## La$_3$Lu (#139)
PBEsol results
logarithmic mean energy of the phonons that couple: 7.2 meV
London penetration depth without defects: 76 nm
coherence length without defects: 23 nm
spread of the superconducting gap over the Fermi surface: 16 %
product of λ and the phonons' mean square energy: 79 meV²

## NiAs-type CuSn (#194)
PBEsol results
logarithmic mean energy of the phonons that couple: 11.2 meV
product of λ and the phonons' mean square energy: 59 meV²

## YScB$_4$ (#47)
PBEsol results
logarithmic mean energy of the phonons that couple: 45.3 meV
London penetration depth without defects: 46 nm
coherence length without defects: 2050 nm
product of λ and the phonons' mean square energy: 1046 meV²

## fluorite-type PtAl2 (Fm-3m)
PBEsol results
logarithmic mean energy of the phonons that couple: 15.8 meV
London penetration depth without defects: 29 nm
coherence length without defects: 3638 nm
product of λ and the phonons' mean square energy: 233 meV²

## shandite-type Rh$_3$Pb$_2$Se$_2$
PBEsol results
logarithmic mean energy of the phonons that couple: 10.8 meV
London penetration depth without defects: 84 nm
coherence length without defects: 682 nm
product of λ and the phonons' mean square energy: 98 meV²

## Ba$_3$SrSn$_3$Si (#38)
PBEsol results
logarithmic mean energy of the phonons that couple: 9.2 meV
product of λ and the phonons' mean square energy: 33 meV²

## B2 ScRu
PBEsol results
logarithmic mean energy of the phonons that couple: 18.4 meV
London penetration depth without defects: 31 nm
coherence length without defects: 1625 nm
product of λ and the phonons' mean square energy: 172 meV²

## BaPtAg$_3$ (#107)
PBEsol results
logarithmic mean energy of the phonons that couple: 8.4 meV
product of λ and the phonons' mean square energy: 26 meV²

## LiAl$_2$ (#139)
PBEsol results
logarithmic mean energy of the phonons that couple: 22.7 meV
London penetration depth without defects: 31 nm
coherence length without defects: 1124 nm
product of λ and the phonons' mean square energy: 320 meV²

## LaTh$_2$ (#164)
PBEsol results
logarithmic mean energy of the phonons that couple: 8.1 meV
London penetration depth without defects: 44 nm
coherence length without defects: 55 nm
spread of the superconducting gap over the Fermi surface: 37 %
product of λ and the phonons' mean square energy: 80 meV²

## hexagonal ReB2 (P63/mmc)
PBEsol results
logarithmic mean energy of the phonons that couple: 34.9 meV
product of λ and the phonons' mean square energy: 569 meV²

## LiY$_2$MgRh$_8$ (#115)
PBEsol results
logarithmic mean energy of the phonons that couple: 13.3 meV
London penetration depth without defects: 63 nm
coherence length without defects: 31 nm
spread of the superconducting gap over the Fermi surface: 20 %
product of λ and the phonons' mean square energy: 213 meV²